First-principles data

| Compound | Space group | System | Functional | Remark | Result |
|---|---|---|---|---|---|
| fcc Cu Σ13 (320)[001] symmetric tilt GB with Cl at the boundary | - | 1.45 solute atoms per nm² | GGA-PBEsol | the same calculation in r2SCAN missed its lab check | minimum segregation energy over all sites, relative to the most stable bulk Cu site (negative if bound) -0.88 eV |
| reaction MoO2F2(g) + H2O(g) → Mo(s) + 3/2 O2(g) + 2 HF(g) | - | - | ωB97M(2) with measured sublimation enthalpies | the same calculation in ωB97M-V missed its lab check | ΔH(298 K) of reaction 7.06 eV |
| monoclinic ZrO2(001) ALD starting surface with 7.5 bridging hydroxyls (OH) per nm² | - | reaction O-H* + O-Hf(C5H5)(NMe2)2* → (O)2Hf(C5H5)(NMe2)* + HNMe2 (later ligand exchange; following O-H* + HfCp(NMe2)3 → O-Hf(C5H5)(NMe2)2* + HNMe2; the grafted Hf is bonded to two O and one OH of the surface), 1.07 nm² cell | HSE06-D3(BJ)//r2SCAN+rVV10 | not checked against measurements | energy change of reaction, final state = separated products 0.85 eV; reaction energy to the separated products at the best site found -0.03 eV; reaction energy to the adsorbed products, before desorption -0.02 eV; E_des (product) 0.87 eV |
| gaseous Hf(SiCl(OSiH3)2)CpCl2 | - | - | ωB97X-D3(BJ) | - | electric dipole moment 4.00 D |
| OH-covered a-InGaZnO4 with 6.9 OH nm⁻² | - | reaction O-H* + Si(OEt)4 → O-Si(OEt)3* + EtOH (first ligand exchange), 1.16 nm² cell | RPBE//r2SCAN+rVV10 | r2SCAN+rVV10 missed its lab check on barriers; one patch of a glass that a learned potential made | energy of the transition state above the separated reactants 1.46 eV; Ea,rev (from adsorbed products) 1.29 eV; overall energy barrier including desorption (largest rise from any state to a later one) 1.49 eV |
| HfCp(NMe2)3 adsorbed on bare W(110) | - | coverage 0.88 per nm², intact | r2SCAN+rVV10 | - | shortest bond length between an N atom of the adsorbate and an W atom of the surface 2.27 Å; shortest bond length between an H atom of the adsorbate and an W atom of the surface 2.13 Å; largest change in Hf-N bond length on adsorption 0.167 Å; largest change in Hf-C bond length on adsorption 0.119 Å; largest change in C-H bond length on adsorption 0.034 Å |
| L10 AuCu | - | r2SCAN structure | HSE06 hybrid DFT | the lattice has imaginary phonons at 295 K in one or more functionals | Sharvin conductance per unit area through the (001) plane 0.851 ×10¹⁵ S/m²; Sharvin conductance per unit area through the (100) plane 0.969 ×10¹⁵ S/m²; Sharvin conductance per unit area through the (110) plane 0.916 ×10¹⁵ S/m²; Sharvin conductance per unit area through the (101) plane 0.902 ×10¹⁵ S/m²; Sharvin conductance per unit area through the (111) plane 0.941 ×10¹⁵ S/m² |
| O vacancy in amorphous In–Ga–Zn–O with a cation ratio In:Ga:Zn of 1:2:1 | - | 171-atom sample no. 5, Fermi level at the conduction band minimum, against ½O2 | r2SCAN meta-GGA | a learned potential made the glass; not checked against measurements; corrected for the glass's own relaxation | defect formation energy at the lowest-energy site, q = +2 2.58 eV; defect formation energy at the lowest-energy site, q = 0 2.53 eV |
| tetragonal P42/nmc Hf0.5Zr0.5O2 co-doped with Ta on 6.25% of cation sites and N on 3.12% of anion sites | - | stress-free, one quasi-random Hf15Zr15Ta2O62N2 cell | r2SCAN+rVV10 | this method missed its lab check | energy relative to the polar orthorhombic Pca2_1 phase 51.4 meV per formula unit |
| gas-phase ion-pair formation e⁻ + SnF4(thf) → SnF4⁻ + THF⁺ + e⁻ | - | thf: tetrahydrofuran | r2SCAN-D4//ωB97X-D3(BJ) | not checked against measurements | thermochemical reaction threshold ΔE(0 K) 7.47 eV |
| antipolar Pbca phase of Hf0.5Zr0.5O2 with 6.25% Ge substitution on the cation sublattice | - | clamped to the polar phase's (111) plane at -2% biaxial strain, in its own lowest orientation, one quasi-random Hf15Zr15Ge2O64 cell | r2SCAN+rVV10 | - | V/N_cation 32.42 Å^3; mean of the two in-plane normal stresses (positive in tension) -5.6 GPa |
| Al(N(CH3)2)(acac) adsorbed on Al/Sc-terminated Al3Sc(111) | - | acac: acetylacetonate | rev-vdW-DF2 | - | ΔΦ_ads at an area of 2.03 nm² per adsorbate -0.57 eV; harmonic ν_max of the adsorbate 3074 cm⁻¹ |
| amorphous In-Ga-Zn oxide (In:Ga:Zn = 4:2:3) | - | O atom (bonded to 3 In and 1 Ga; 3.94 Å from the defect) at an O vacancy holding two H (charge 0; as two H on metals; the missing O was bonded to 4 In; nearest metals In at 2.1 Å, In at 2.2 Å, In at 2.6 Å, In at 2.6 Å and In at 3.3 Å) | HSE06 on r2SCAN geometries | such values missed their lab check; a learned potential made the glass | electric quadrupole coupling constant C_Q of the O-17 nucleus 1.44 MHz |
| gas-phase ion-pair formation e⁻ + Te2 → Te⁺ + Te⁻ + e⁻ | - | parent molecule: ditellurium | ωB97M-V//ωB97X-D3(BJ) | not checked against measurements | thermochemical reaction threshold ΔE(0 K) 9.24 eV |
| bare, unpassivated (110) RuAl | - | C atom (bonded to 3 H, and to Al and 2 Ru of the surface) of intact adsorbed CH3, coverage 1.00 per nm² | PBEsol ΔSCF on r2SCAN+rVV10 geometries | not checked against measurements | ΔBE(C 1s) vs. C bonded to 4 H in gas-phase CH4, after adding the work function Φ of the adsorbate-free surface -1.84 eV |
| ZrO2:Ti (Pca2₁, Ti on 6.25% of cation sites) | - | stress-free, one quasi-random Zr30Ti2O64 cell, single domain, axis 1 the long one and 3 along the polarization as counted from fluorite | DFT-LDA | not checked against measurements | elastic tensor component C11 382 GPa; elastic tensor component C22 386 GPa; elastic tensor component C33 369 GPa; elastic tensor component C23 127 GPa; elastic tensor component C13 116 GPa; elastic tensor component C12 153 GPa |
| tetragonal BaTiO3 (barium titanate) | P4mm, no. 99 | tetragonal perovskite structure, in tension along [001], other stresses relaxed | r2SCAN meta-GGA | this method missed its lab check; in r2SCAN the structure is unstable, or nearly so, even before it's strained; another distortion may set in much earlier; the structure may change to another form before the highest stress; the functionals may not fail in the same way; earlier instabilities weren't tested | tensile σ_ideal (first true-stress peak) 19.2 GPa |
| zincblende gallium phosphide | - | vanadium substituting for Ga, neutral, 2 unpaired electrons, 1e20 defects/cm³ | PBEsol (partly with r2SCAN force constants) + T-matrix and Boltzmann transport | the same calculation in r2SCAN missed its lab check; leaves out scattering by the defect's spin or reorientation; from a small supercell, whose images affect the defect strongly | average mass-only phonon-defect scattering rate at 0.5 THz 0.00080 ns⁻¹; average mass-only phonon-defect scattering rate at 1 THz 0.014 ns⁻¹; average mass-only phonon-defect scattering rate at 1.5 THz 0.091 ns⁻¹; average mass-only phonon-defect scattering rate at 2 THz 0.44 ns⁻¹; average mass-only phonon-defect scattering rate at 3 THz 7.3 ns⁻¹ |
| added Al atom in a-SiCN:H (H content 21 at.%) | - | charge +2, Fermi level at mid-gap, mean over cells' lowest sites | r2SCAN meta-GGA | not checked against measurements; the glass is a bond-switching model; the guest binds to a flaw of the glass in some cells; charge or spin leaves the guest in some cells; the glass settled further in some cells | incorporation energy with respect to bulk Al -0.03 eV; E_sol vs. isolated Al atom -3.62 eV |
| reaction Al(CH3)3Cl* + Ir(CO)3* → Ir(CH3)(CO)3* + Al(CH3)2Cl* on the Al/Ir-terminated IrAl(110) surface | - | - | RPBE//rev-vdW-DF2 | this method puts whole depositions too far uphill | reaction energy with each species adsorbed separately -0.95 eV |
| reaction Rh(acac)(cod)* → Rh(cod)* + acac* on Rh(211) | - | acac: acetylacetonate, cod: 1,5-cyclooctadiene | rev-vdW-DF2 | this method puts whole depositions too far uphill | reaction energy with each species adsorbed separately -1.33 eV |
| gas-phase bond cleavage in InCl(OH)⁻ yielding In(OH) + Cl⁻ | - | - | ωB97M-V//ωB97X-D3(BJ) | not checked against measurements | energy of dissociation at 0 K 1.36 eV |
| cleavage of the Zr(OH)–O bond in gas-phase ZrO(OH) | - | - | CCSD(T)//ωB97X-D3(BJ) | not checked against measurements | BDE at 0 K 7.65 eV |
| rutile MgF2 | P42/mnm | interstitial P | HSE06 hybrid DFT | - | shortest P–F bond length, q = +5 1.61 Å; shortest P–F bond length, q = +3 1.57 Å; shortest P–F bond length, q = +2 1.67 Å; shortest P–F bond length, q = +1 1.82 Å; shortest P–F bond length, q = 0 1.64 Å; shortest P–F bond length, q = -1 1.74 Å |
| a-In–Ga–Zn–O with cation ratio In:Ga:Zn = 1:1:2 | - | Zn atom (with a share of the trapped electrons; neighbours O at 1.98, 2.00 and 2.12 Å; nearest metal Zn at 2.74 Å; 4.29 Å from the defect) at interstitial H (charge -1; as a hydroxyl; nearest metals Zn at 2.4 Å, Zn at 2.4 Å, Zn at 2.5 Å, Ga at 2.8 Å and In at 3.0 Å) | HSE06 ΔSCF on r2SCAN geometries | not checked against measurements; a learned potential made the glass; it may ionize in a larger cell; metals trap two of the electrons, and in HSE06 such forms are almost never as stable as charge +1; without the cell's charged background, about 0.2 eV higher per unit of positive charge | Zn 2p core-level binding energy shift relative to the Zn average in the defect-free film -0.27 eV |
| bare Ru(0001) | - | reaction HfCp(NMe2)3 → Hf(C5H5)(NMe2)2* + NMe2* (HfCp(NMe2)3 = (cyclopentadienyl)tris(dimethylamido)hafnium) at a full inhibitor layer of HCOOH (bound by HCOOH → CHO2* + ½ H2; 7.6 per nm²), less one molecule per cell,, 1.57 nm² cell, gas at 10 Pa | transition-state theory on rev-vdW-DF2//r2SCAN+rVV10 | not checked against measurements; an unconfirmed saddle; the inhibitors move aside, over an unknown barrier; with estimated vibrations | common logarithm of the forward reaction rate coefficient (per second, from the adsorbed state) at 250 °C -10.8 |
| gas-phase reaction MoF6 + CH3OH → Mo(CH3O)F5 + HF | - | - | PBE0-D3(BJ)//ωB97X-D3(BJ) | the same calculation in ωB97M-V missed its lab check on activation energies | ΔH‡ (298 K, singlet path, vs. separated reactants) 39.5 kJ/mol |
| acid hydrolysis of the Si–C bond in Si(CH2SiH3)2(OH)-CH2SiH3 (a cluster model of SiC or SiCO) by H3O⁺ in aqueous solution | - | 3 further explicit waters, etchant at 1 mol/L, dissociative path | LC-ωPBE-D3(BJ)/SMD//B3LYP-D4 | this method missed its lab check; probably too high, as the hydronium must stay beside the bond | ΔG‡(25 °C, largest rise from reactants or any earlier minimum) 158.2 kJ/mol; common logarithm of the transition-state theory (TST) rate per bond per second in 1 molar etchant at 25 °C -14.9 |
| monoclinic HfO2 (P21/c) | - | clamped to the polar phase's (001) plane at +1% biaxial strain, in its own lowest orientation | HSE06 on r2SCAN+rVV10 geometries | not checked against measurements | calculated energy gap 5.77 eV |
| short-circuited Mo(110)/Pca2_1-Hf0.5Zr0.5O2(001)/Mo(110) heterostructure | - | 8 cation planes thick, ordered alloy, bcc Mo strained to fit the film, abrupt single-domain model, polarization counted from cubic fluorite, with 1/6 O added for each outermost cation at its top interface, at the bottom electrode | LDA on r2SCAN+rVV10 geometries | the same calculation in r2SCAN+rVV10 missed its lab check; includes any change in the interface's bonding | ΔφBn on switching P from pointing toward the electrode to pointing away from it 0.11 eV |
| gaseous CFClBrI | - | name: bromochlorofluoroiodomethane | CCSD(T)//ωB97X-D3(BJ) | - | vertical IP 9.93 eV; adiabatic IE 9.79 eV |
| surface reaction SiCl_ads → Cl_ads + Si_ads on the mixed Ni–Si termination of NiSi(111) | - | - | RPBE//rev-vdW-DF2 | - | activation energy (Ea) relative to the adsorbed reactant state 0.76 eV |